compound; symmetry; system; theory; remark; result
KSe2V (11-20); P63/mmc, hexagonal; 3.5 Å thick; r²SCAN; doubtful: the cells may differ in a second way, such as a distortion that only some of them made, so their differences needn't come from the stated change; ionization potential 3.84 eV
Fe2Mn4Ni3Pt (1 1 0); P4mm, tetragonal; 8.1 Å thick; GGA-PBEsol; doubtful; calculated band gap 0.00 eV
ordered ZnS0.25Se0.25Te0.5; I-42m, tetragonal; -; PET-MAD-S 1.6 (machine-learned potential); -; volume 24.7 Å³ per atom
CaGe2Rh2 (1 0 0); P4/nmm, tetragonal; 8.4 Å thick; LDA; -; work function 4.27 eV
AuCaZn3 (1 0 0); I4mm, tetragonal; 6.1 Å thick; EV93; -; work function 3.02 eV
I6Mn2Pb; C2/m, monoclinic; -; r²SCAN+D3(BJ); -; mean electron mass 1.35 electron masses
Ti3Cu; P4/mmm; -; HSE; -; "density of states within about 0.2 eV of the Fermi level 0.483 states/eV per atom; mean Fermi velocity 2.980 10⁵ m/s"
cubic monocalcium silicate perovskite; Pm-3m, cubic; Rh(Ca), substitution level 1/8; HISS; -; "calculated gap between filled and empty levels 4.074 eV; net spin moment of the cell 3 μB; largest spin moment on one atom 2.457 μB"
Cd4CsP3; P4/mmm, tetragonal; -; HSE12s; -; "calculated widest gap near the Fermi level 1.194 eV; calculated gap between filled and empty levels 1.194 eV"
HfS2Se2Ta; P2/m, monoclinic; two-dimensional crystal, 2 ML; r²SCAN+rVV10; doubtful; work function 5.08 eV
AuSbSn3; P21/c, monoclinic; -; BEEF-vdW; doubtful: it includes the strain energy of another functional's geometry; energy of formation 0.04 eV per atom
Mo2CoNiSi2; R3m; (11-20) surface, 5.8 Å film; HSE; doubtful: it includes the strain energy of another functional's geometry; surface energy 2.04 J/m²
Bi3Li12O16Ta; R3m, rhombohedral; -; GGA-PBEsol; -; volume 10.0 Å³ per atom
Sn5Ge7; P3; P substituting for Ge (next to 1 Ge and 3 Sn), 1 in 21; GGA-PBEsol; -; density of states within about 0.4 eV of the Fermi level 0.203 states/eV per atom
Hf2Rh3Zr3 (0 1 0); Immm, orthorhombic; 11.7 Å thick; HSE; doubtful: it includes the strain energy of another functional's geometry; surface energy 1.37 J/m²
Cd3PbSe3Te; Pmm2, orthorhombic; I(Te), substitution level 1/4; PET-OMat-S (machine-learned potential); -; substitution energy -0.01 eV
Al2Mo3W2; R-3m; -; EAM (force field); -; "elastic constant C44 72.78 GPa; highest zone-centre vibration of the computed cell 279.2 cm⁻¹; energy of mixing from Al2W5 and Al2Mo5 in the R-3m structure -35.90 meV/atom; Poisson's ratio (Hill average) 0.315; longitudinal speed of sound in a polycrystal 5.343 km/s; transverse speed of sound in a polycrystal 2.779 km/s"
MgNiSc; P31m, trigonal; Co(Ni) (9-fold site), substitution level 1/9; mBEEF; doubtful: it includes the strain energy of another functional's geometry; substitution energy 0.66 eV
CoFe3 (1 0 0); P4/nmm, tetragonal; 5.6 Å thick; GGA-PBEsol; -; net moment 2.45 μB per atom
Ag7Cr; Fm-3m, cubic; neutral v(Ag) (next to 12 Ag), calculated in a cell of 32 atoms; r²SCAN; -; "density of states within about 0.4 eV of the Fermi level 0.286 states/eV per atom; spin polarisation near the Fermi level -5.54 %; net spin moment of the cell 18.44 μB; largest spin moment on one atom 4.189 μB"
InAl3Sb4; R3m; (11-20) surface, 4.4 Å film; N12; -; ionization potential 4.78 eV
Sc10Ge4N3; I4/mmm; neutral Ge vacancy (12-fold site), 34-atom cell, from the pure elements; r²SCAN+D3(BJ); -; defect formation energy 4.20 eV
Hg4MgSe6Zn; Cm, monoclinic; -; GGA-PBEsol; -; "mean distance from Mg to its 4 nearest neighbours 2.573 Å; mean distance from Zn to its 4 nearest neighbours 2.459 Å"
KCuF3; Pm-3m; neutral F vacancy, 40-atom cell, from the pure elements; LDA; doubtful: it includes the strain energy of another functional's geometry; defect formation energy 3.36 eV